r²SCAN gives Rb2TiHF7 (P2_1/m) an occupation n_2p per F atom of 5.6 and an occupied F 2p band centre relative to the VBM of -1.15 eV.

r2SCAN+U predicts that NaCd2PuO6 (R3) has an occupation n_2p per O atom of 4.8 and an occupied O 2p band centre relative to the VBM of -1.98 eV.

r2SCAN+U gives Sr2InMoO6 (P2_1/c) an occupation n_2p per O atom of 5.1 and an occupied O 2p band centre relative to the VBM of -3.56 eV.

r²SCAN predicts that CrFe4Co10Ge5 (R-3m) has an occupation n_3d per Cr atom of 5.2, a DOS-weighted average of E − E_F over occupied Cr 3d states of -2.07 eV, an occupation n_3d per Fe atom of 6.6, a DOS-weighted average of E − E_F over occupied Fe 3d states of -3.77 eV, an occupation n_3d per Co atom of 7.9 and a DOS-weighted average of E − E_F over occupied Co 3d states of -2.59 eV.

r²SCAN predicts that barium magnesium carbonate (BaMg(CO3)2) (R-3) has an occupation n_5p per Ba atom of 6.0, an occupied Ba 5p band centre relative to the VBM of -10.83 eV, an occupation n_2p per C atom of 1.4, an occupied C 2p band centre relative to the VBM of -6.16 eV, an occupation n_2p per O atom of 4.9 and an occupied O 2p band centre relative to the VBM of -3.33 eV.

r2SCAN+rVV10 predicts that CaTcCl6 (C2/m) has an occupation n_4d per Tc atom of 5.1, an occupied Tc 4d band centre relative to the VBM of -2.74 eV, an occupation n_3p per Cl atom of 5.5 and an occupied Cl 3p band centre relative to the VBM of -1.99 eV.

r²SCAN gives BaSrMg2 (P4/mmm) an occupation n_5p per Ba atom of 6.0 and a DOS-weighted average of E − E_F over occupied Ba 5p states of -14.22 eV.

r²SCAN predicts that PdAg5Au6 (C2/m) has an occupation n_4d per Pd atom of 9.5, a DOS-weighted average of E − E_F over occupied Pd 4d states of -2.13 eV, an occupation n_4d per Ag atom of 9.9, a DOS-weighted average of E − E_F over occupied Ag 4d states of -4.63 eV, an occupation n_5d per Au atom of 9.8 and a DOS-weighted average of E − E_F over occupied Au 5d states of -4.32 eV.

r²SCAN gives Ni5Al (P-62m) an occupation n_3d per Ni atom of 8.9, a DOS-weighted average of E − E_F over occupied Ni 3d states of -2.09 eV, an occupation n_3p per Al atom of 2.6 and a DOS-weighted average of E − E_F over occupied Al 3p states of -4.21 eV.

r²SCAN gives CuAmW2O8 (P-1) an occupation n_5d per W atom of 3.1, an occupied W 5d band centre relative to the VBM of -6.32 eV, an occupation n_2p per O atom of 4.8 and an occupied O 2p band centre relative to the VBM of -4.79 eV.

r2SCAN+rVV10 predicts that NaTl2GaI4 (P2/m) has an occupation n_6s per Tl atom of 2.0, an occupied Tl 6s band centre relative to the VBM of -4.77 eV, an occupation n_6p per Tl atom of 1.0, an occupation n_4s per Ga atom of 2.0, an occupied Ga 4s band centre relative to the VBM of -3.72 eV and an occupation n_4p per Ga atom of 1.1.

r2SCAN+U predicts that La2NiRuO6 (R-3) has an occupation n_5d per La atom of 1.1, an occupied La 5d band centre relative to the VBM of -4.39 eV, an occupation n_4f per La atom of 0.2, an occupied La 4f band centre relative to the VBM of -3.40 eV, an occupation n_3d per Ni atom of 8.2 and an occupied Ni 3d band centre relative to the VBM of -4.06 eV.

r²SCAN gives Sc2ZrFe9 (R-3m) an occupation n_3d per Sc atom of 2.0, a DOS-weighted average of E − E_F over occupied Sc 3d states of -1.56 eV, an occupation n_4d per Zr atom of 3.1, a DOS-weighted average of E − E_F over occupied Zr 4d states of -2.26 eV, an occupation n_3d per Fe atom of 6.8 and a DOS-weighted average of E − E_F over occupied Fe 3d states of -2.27 eV.

r²SCAN gives Y3Pd4Ge6 (P21/m) an occupation n_4d per Y atom of 2.0, a DOS-weighted average of E − E_F over occupied Y 4d states of -2.67 eV, an occupation n_4d per Pd atom of 9.2, a DOS-weighted average of E − E_F over occupied Pd 4d states of -4.10 eV, an occupation n_4s per Ge atom of 1.4 and a DOS-weighted average of E − E_F over occupied Ge 4s states of -8.97 eV.

r²SCAN predicts that Sr2Pt2Ge (Fdd2) has an occupation n_5d per Pt atom of 9.3, a DOS-weighted average of E − E_F over occupied Pt 5d states of -3.52 eV, an occupation n_4s per Ge atom of 1.6, a DOS-weighted average of E − E_F over occupied Ge 4s states of -9.14 eV, an occupation n_4p per Ge atom of 3.4 and a DOS-weighted average of E − E_F over occupied Ge 4p states of -3.32 eV.

r²SCAN gives NbAuZnAl (Pmmm) an occupation n_3p per Al atom of 2.4 and a DOS-weighted average of E − E_F over occupied Al 3p states of -3.62 eV.